Simulation summary

tetragonal Al2RuRe8Si3 [P4mm, no. 99] / r2SCAN / depth of absorption at 30.4 nm by TDDFT: 37.1 nm / depth of absorption at 58.4 nm by TDDFT: 5.8 nm / reflectance at 30.4 nm by TDDFT: 0.44 % / reflectance at 58.4 nm by TDDFT: 37.1 %
CaAl2Si2-type Mg2BaAs2 / r2SCAN / volume: 27.0 Å³ per atom
monoclinic ZnSi3P4 [P2/m, no. 10] / r²SCAN+rVV10 / net moment: 0.00 μB per atom
orthorhombic BaB2C6 [Fmm2, no. 42] / PBEsol, Reuss's bound at 300 K / Reuss bulk modulus at 300 K by PBEsol: 92.9 GPa
orthorhombic HfCuLiSe2S [Cmcm, no. 63] / HSE06 / calculated least direct gap: 1.37 eV / calculated band gap with spin-orbit coupling: 1.21 eV
monoclinic KSb3O5 [P21/c, no. 14] / r2SCAN / calculated band gap: 3.49 eV
cubic perovskite CaTlF3 / r2SCAN / density: 5.71 g/cm³ / energy above competing phases: 43 meV/atom / cohesive energy: 4.62 eV/atom
SiPCl [Pmn21] / r²SCAN+rVV10 / density-of-states mass of the electrons: 1.03 mₑ / electron mass in the lightest direction: 0.13 mₑ / electron mass in the heaviest direction: 9.31 mₑ / electrons' distance to the next band at their edge: 1.58 eV / density-of-states mass of the holes: 4.84 mₑ / hole mass in the lightest direction: 1.09 mₑ
rhombohedral Rh3Tc [R-3m, no. 166] / r2SCAN / volume: 13.8 Å³ per atom
monoclinic digallium trisulfide [C2/m, no. 12] / r²SCAN+rVV10 / lowest optical vibration: -52 cm⁻¹ / highest vibration at Γ, with the longitudinal shift: 425 cm⁻¹
Hf6IrAl2 [P-62m] / PBEsol, quasi-harmonic to first order / mean linear thermal expansion at 300 K by PBEsol: 8.3 10⁻⁶/K / mean linear thermal expansion from 300 to 1000 K by PBEsol: 8.7 10⁻⁶/K / mean Grüneisen parameter at 300 K by PBEsol: 1.52 / thermal pressure coefficient at 300 K by PBEsol: 3.14 MPa/K
monoclinic Mo2WTe6 [Cm, no. 8] / HSE06+D3 / calculated band gap: 1.00 eV